{"formula": "pristine (010) facet of Pnma NiSi (smallest lattice constant b)", "case": "surface Ni atom (bonded to 4 Si, and to C and Ga of the adsorbate; 0.5 Å above the adsorbate-free surface's top heavy atom) beside intact adsorbed GaMe3, coverage 0.89 per nm²", "xc": "RPBE ΔSCF on r2SCAN+rVV10 geometries", "remark": "its lab check passed, but had no case like this; the thin slab distorts; the surface is metastable, as it has a lower form; at best metastable, as a reacted form is lower", "binding energy offset of the nickel 2p3/2 photoemission peak from the substrate's own peak [eV]": -0.66}